We ran r²SCAN on the (101) surface plane of CeTmRu (Pnma) and found that its work function is 3.03 eV.
When the (110) surface of MgZr2O5 (Cmcm) is calculated with the study of adsorption in HSE06 (starting from r2SCAN's structures), the adsorption energy of F by HSE06 is 1.263 eV.